| Crystal | Space group | Method | Net magnetic moment [μB/atom] |
|---|---|---|---|
| MnNp3S6 | Cmc21 | DFT (r2SCAN) | 0.0 |
| Ba6InGa2 | Immm | DFT (r2SCAN) | 0.1 |
| Ti5Mo2Rh | Pbam | DFT (r2SCAN) | 0.1 |
| monoclinic Ti$_3$TaFe intermetallic | #12 | DFT (r2SCAN) | 0.0 |
| trigonal potassium bismuth nickel bromide (KBiNiBr$_6$) | #149 | r²SCAN+U+rVV10 | 0.0 |
| monoclinic Li2 Pa1 S4 Sc1 | P2/m | DFT (r2SCAN) | 0.0 |
| rhombohedral FeCo$_6$Pt$_{12}$ intermetallic | #148 | DFT (r2SCAN) | 1.0 |
| tetragonal cerium platinum silicide (CePt$_2$Si$_2$) | #129 | DFT (r2SCAN) | 0.0 |
| rhombohedral thallium tantalum chloride (Tl$_6$TaCl$_{12}$) | #148 | r²SCAN+rVV10 | 0.0 |
| rhombohedral lithium chromium technetium oxide (Li$_2$CrTc$_3$O$_8$) | #160 | r²SCAN+U | 0.4 |
| rhombohedral CaRu(BO$_3$)$_2$ | #148 | DFT (r2SCAN) | 0.0 |
| tetragonal iron zinc silicide (Fe$_{14}$ZnSi) | #123 | DFT (r2SCAN) | 2.2 |
| orthorhombic cesium sodium chromium hydride (CsNa$_2$CrH$_6$) | #58 | DFT (r2SCAN) | 0.0 |
| Ti4CoNi | F-43m | DFT (r2SCAN) | 0.1 |
| orthorhombic lanthanum iron nickel silicide (La$_2$FeNiSi$_4$) | #38 | DFT (r2SCAN) | 0.0 |
| tetragonal Sc$_3$CoAu$_2$ intermetallic | #123 | DFT (r2SCAN) | 0.0 |
| Co25Ni4 | I-43m | DFT (r2SCAN) | 1.7 |
| rhombohedral europium tin bromide (EuSnBr$_4$) | #166 | r²SCAN+rVV10 | 1.2 |
| triclinic Ba$_2$MgV$_2$Si$_4$O$_{14}$ | #1 | r²SCAN+U | 0.2 |
| SrEu(CN2)Br2 | Cm | DFT (r2SCAN) | 1.0 |
| tetragonal Hf$_5$TaFe$_4$ intermetallic | #123 | DFT (r2SCAN) | 0.0 |
| trigonal nickel platinum rhodium oxide (NiPtRhO$_6$) | #163 | r²SCAN+U | 0.1 |
| tetragonal WMnRh$_2$ intermetallic | #123 | DFT (r2SCAN) | 0.7 |
| triclinic strontium copper cobalt oxide (Sr$_2$Cu$_2$CoO$_7$) | #1 | r²SCAN+U | 0.3 |